First-principles data

At the DFT-PBE level, Ni2AgCu (Fm-3m) shows a mean Fermi velocity of 1.852 10⁵ m/s and a largest spin moment on one atom of 0.198 μB.